Computed values

detailed balance with unit sticking on optB88-vdW//rev-vdW-DF2 gives the cyclo[CH2CH2CH2CH2CH2CH2CHCH] surface species on ruthenium (0001) (remark: the same calculation in rev-vdW-DF2 missed its lab check on binding energies) a lg(k_des/s⁻¹) at T = 200 °C of -0.9, a lg(k_des/s⁻¹) at T = 300 °C of 2.4 and a lg(k_des/s⁻¹) at T = 400 °C of 4.7. rev-vdW-DF2//r2SCAN+rVV10 gives MoOCl4 adsorbed on a full inhibitor layer of pyridine (bound by pyridine → C5H4N* + ½ H2; 4.6 per nm²) on bare Mo(110) slab (cell footprint 1.54 nm²) (remark: not checked against measurements; the adsorbed precursor is ionized, so this holds only at about one per cell) a ΔE_ads for the molecularly adsorbed state (negative = stable) of -2.40 eV. ωB97M-V//PBE0-D3(BJ) predicts that the gas-phase reaction Cu(dmap)2 → Cu(dmap) + dmap (dmap: 1-dimethylamino-2-propoxo) (remark: not checked against measurements) has an enthalpy of bond dissociation at 298 K of 357.7 kJ mol⁻¹, a reaction Gibbs free energy at 298 K and 1 bar of 291 kJ mol⁻¹, a reaction Gibbs free energy at 500 K and 1 bar of 244 kJ mol⁻¹ and a reaction Gibbs free energy at 700 K and 1 bar of 197 kJ mol⁻¹. ωB97M-V//ωB97X-D3(BJ) gives the gas-phase ion-pair formation e⁻ + Te(SiMe3)2 → Te(SiMe3)⁻ + SiMe3⁺ + e⁻ (remark: not checked against measurements) a thermodynamic energy threshold E_thr at 0 K of 6.90 eV. rev-vdW-DF2 gives Ir(CO) adsorbed on Al/Ir-terminated IrAl(110) a nearest surface Al distance from adsorbate Ir of 2.38 Å, a shortest bond between an Ir atom of the adsorbate and an Ir atom of the surface of 2.73 Å, an Ir–C bond length in the adsorbate of 1.86 Å and a C–O bond length in the adsorbate of 1.16 Å. RPBE on rescaled r2SCAN geometries predicts that interstitial Cl in Al3Sc (Pm-3m) (most stable site, Cl taken from Cl2 gas) (remark: not checked against measurements) has a solution energy without ZPE correction of 3.40 eV and a ZPE-corrected solution energy (ZPE from r2SCAN) of 3.42 eV. r2SCAN+SOC predicts that Ti3Rh5 (Pbam, No. 55) (r2SCAN cell and atomic positions, with b > a > c) has a ballistic-limit conductance per cross-sectional area, current crossing the (001) plane of 0.406 ×10¹⁵ S/m², a ballistic-limit conductance per cross-sectional area, current crossing the (100) plane of 0.353 ×10¹⁵ S/m², a ballistic-limit conductance per cross-sectional area, current crossing the (010) plane of 0.429 ×10¹⁵ S/m², a ballistic-limit conductance per cross-sectional area, current crossing the (110) plane of 0.373 ×10¹⁵ S/m², a ballistic-limit conductance per cross-sectional area, current crossing the (101) plane of 0.375 ×10¹⁵ S/m² and a ballistic-limit conductance per cross-sectional area, current crossing the (011) plane of 0.404 ×10¹⁵ S/m². HSE06 (partly with r2SCAN force constants) + T-matrix and Boltzmann transport gives H at a substitutional site (HC) in cubic diamond (carbon) (q = -1, spin moment 2 μB, H relaxed off-site, defect density 1e20 cm⁻³, without phonon-carrier scattering) (remark: the same calculation in r2SCAN missed its lab check on dopants that give free carriers; leaves out scattering by the defect's spin or reorientation; from a small supercell, whose images affect the defect strongly) an average phonon-defect relaxation rate 1/τ at 4 THz, mass mismatch only of 0.032 ns⁻¹, an average phonon-defect relaxation rate 1/τ at 6 THz, mass mismatch only of 0.16 ns⁻¹, an average phonon-defect relaxation rate 1/τ at 8 THz, mass mismatch only of 0.49 ns⁻¹, an average phonon-defect relaxation rate 1/τ at 12 THz, mass mismatch only of 2.3 ns⁻¹, an average phonon-defect relaxation rate 1/τ at 16 THz, mass mismatch only of 7.8 ns⁻¹ and an average phonon-defect relaxation rate 1/τ at 24 THz, mass mismatch only of 37 ns⁻¹. PBEsol ΔSCF on r2SCAN geometries gives N on O's site next to a vacancy of O in Si2N2O (Cmc21) (charge -1, atom: O with 2 Si at 1.62 to 1.63 Å, 3.6 Å from the defect) (remark: such values missed their lab check) an O 1s BE shift vs. pristine crystal of -0.64 eV. LDA predicts that polar orthorhombic (Pca21) HfO2 with Ba on 3.12% of the cation sites and compensating vacancies on 1.56% of the O sites ((111) film, ε_xx = ε_yy = +2%, single SQS cell (Hf31BaO63)) (remark: not checked against measurements) has a one third of the trace of the static dielectric tensor at fixed strain of 23.3, a static dielectric constant perpendicular to the film plane at constant strain of 21.8, an average high-frequency dielectric constant ε_∞ of 5.12, a static relative permittivity ε_r along the long axis a at constant strain of 20.8, a low-frequency dielectric constant along [010], clamped cell of 25.1 and a static relative permittivity ε_r along the polar c-axis at constant strain of 24.1. r2SCAN ΔSCF on r2SCAN+rVV10 geometries predicts that a C atom (in C4H10O2Si; bonded to 2 H, O and C; one of 2 alike) of the adsorbed product of the step O-H* + O-Si(OEt)3* → (O)2Si(OEt)2* + EtOH (earlier: Si(OEt)4 binds at O-H and loses OEt as EtOH) on amorphous SiO2 with a surface OH density of 4.1 nm⁻² (0.69 nm⁻² coverage) (remark: its lab check passed, but had no case like this; one small patch, and a learned potential made the glass; the surface is metastable, as it has a lower form; the product may have lower forms) has a C 1s binding energy (referenced to the vacuum level of the adsorbate-free surface, calibrated to one measured line) of 292.22 eV. ωB97M-V//ωB97X-D3(BJ) predicts that the gas-phase dissociation AlH2(iPr)⁺ → AlH2 + iPr⁺ (remark: not checked against measurements) has a dissociation energy at 0 K of 1.95 eV. HSE06 gives In migration by the vacancy mechanism in wurtzite AlN (P63mc) (path: the lowest for long-range travel within one plane, on Al's site, paired with a vacancy of Al, charge -3) (remark: not checked against measurements) a diffusion barrier of 2.40 eV. r2SCAN+rVV10 predicts that an α-In2Se3-type monolayer of In2S3 (at +4% biaxial strain, in a form with sixfold metals and the middle anion centred (AbCaB), on the polar form's lattice) (remark: not checked against measurements) has an energy relative to the polar phase of 189.84 meV per 5-atom cell. r2SCAN ΔSCF gives an O–O defect pair (O_i–O_i) in diamond cubic elemental silicon (charge 0, atom: Si with 2 O at 1.62 Å and 2 Si at 2.30 Å, 1.6 Å from the defect) (remark: such values missed their lab check; one k-point can split like atoms by about 0.3 eV; the frozen core may make Si's shifts 10 to 20% too large; r2SCAN's shift here is over 25% off that measured for like bonds) a Si 2p BE shift vs. pristine crystal of 1.10 eV, an initial-state term of ΔE_B(Si 2p) (defective minus perfect crystal) of 0.45 eV and a final-state term of the Si 2p CLS (referenced to the defect-free bulk) of 0.65 eV. r2SCAN+rVV10 with PBEsol's Born charges and ε∞ gives rutile TiO2 with 2 La for Ti and 1 O vacancy in 8 formula units (lowest arrangement found, (101) film clamped to the lattice of SnO2, space group P1, the ideal rutile cell's axes, single domain at 0 K and fixed strain) (remark: this method missed its lab check; the rutile cell is probably only metastable; the rutile cell is partly reconstructed; for one orientation of the dopants; undoped rutile TiO2 comes out much too soft) a minimum principal static relative permittivity of 14.4, a second-largest eigenvalue of the total (electronic + ionic) dielectric tensor of 24.2 and a largest principal zero-frequency dielectric constant of 30.8. r2SCAN predicts that a Ga atom (neighbours O at 1.84, 1.86, 1.87 and 1.97 Å; nearest metal Zn at 2.90 Å; 1.86 Å from the defect) at an O vacancy (charge +1; the missing O was bonded to 2 In, 1 Ga and 1 Zn; nearest metals Ga at 1.9 Å, Zn at 2.0 Å, In at 2.2 Å, In at 2.3 Å and In at 3.7 Å) in amorphous InGaZnO4 (cooled at 270 K/ps) (remark: not checked against measurements; a learned potential made the glass; it may ionize in a larger cell; this method's Ga and In couplings were 30 to 70% too small in two measured radicals; the isotropic part lacks core polarization; this form is never the stable one in HSE06) has an isotropic hyperfine coupling a_iso of gallium-69 of 232 MHz, a principal ⁶⁹Ga hyperfine coupling constant of smallest magnitude of 224 MHz, an intermediate-magnitude principal value of the ⁶⁹Ga hyperfine tensor of 224 MHz and a ⁶⁹Ga hyperfine coupling A_zz (largest-magnitude principal value) of 249 MHz. HISS gives a Cl-on-C substitution (ClC) in 4H-carborundum (P6_3mc, No. 186) (at the h site of C, total magnetic moment 1 μ_B for q = +2 and 0 μ_B for q = +1) (remark: the spin is unsure; such barriers missed their lab check, and real ones can be far lower) a classical barrier for hole capture at charge state +1 (configuration-coordinate diagram) of 1.82 eV and a Marcus hole-capture barrier, q = +1 of 2.40 eV. HSE06 predicts that H_i defect in amorphous In-Ga-Zn oxide, cation ratio In:Ga:Zn = 5:1:6 (realization no. 4 of the 162-atom cell, electron chemical potential at the CBM, atomic reference ½H2) (remark: a learned potential made the glass; not checked against measurements) has an E_f at the most stable site (q = +1) of -0.98 eV, an energy of formation at the most favourable site (charge -1, only the hydride included at -1) of 1.02 eV and a formation energy of the charge -1 defect at its most stable site as an OH group with two electrons trapped alongside of 0.42 eV. rev-vdW-DF2//r2SCAN+rVV10 predicts that Hf(NEtMe)4 adsorbed on Ge(100)-(2×1), with one H on each dimer atom (coverage 0.39 per nm², intact) (remark: not checked against measurements) has an E_slab+ads − E_slab − E_ads,free of -0.67 eV. rev-vdW-DF2 gives CH on Rh(111) (1.01 nm² of surface per periodic cell) a work function Φ at 13.9 nm⁻² of 3.42 eV, a mean atoms-in-molecules (Bader) net charge per adsorbate at 13.9 per square nanometre of -0.25 e, a work function Φ at 15.9 nm⁻² of 3.17 eV and a mean atoms-in-molecules (Bader) net charge per adsorbate at 15.9 per square nanometre of -0.25 e. rev-vdW-DF2 gives *Mo(NH2)Br4 → *Mo(HBr)(NH)Br3 on β-Mo2N(001) (Mo/N termination) a TS N···H distance (bond cleavage) of 1.73 Å, a r(Br···H) of the newly forming bond in the transition structure of 1.53 Å, an abs(ν_imag) at the TS, rigid slab of 219 cm^-1, a q_ads(TS), net Bader charge of -1.21 e and a ZPE correction to E_a,fwd of -0.22 eV. HSE06 on r2SCAN geometries gives an O atom (bonded to 2 In and 2 Zn; 3.40 Å from the defect) at interstitial H (charge -1; as H on metal; nearest metals Zn at 1.6 Å, In at 2.1 Å, In at 2.3 Å, Zn at 2.6 Å and Zn at 3.1 Å) in amorphous In-Zn oxide (In:Zn = 1:1) (remark: such values missed their lab check; a learned potential made the glass; usually not the lowest form at this charge; includes a lasting rearrangement of the glass) a ¹⁷O C_Q of -1.84 MHz. rev-vdW-DF2 gives Ru(Me-amd)2(CO)2 adsorbed on Al-terminated RuAl(100) (Me-amd: N,N'-dimethylacetamidinate) a nearest surface Al distance from adsorbate Ru of 3.08 Å, a nearest surface Al distance from adsorbate N of 1.99 Å, a nearest surface Al distance from adsorbate O of 2.02 Å, a nearest surface Al distance from adsorbate C of 2.04 Å, a max. Ru-N bond length (adsorbate) of 2.13 Å and a max. C-N bond length (adsorbate) of 1.46 Å.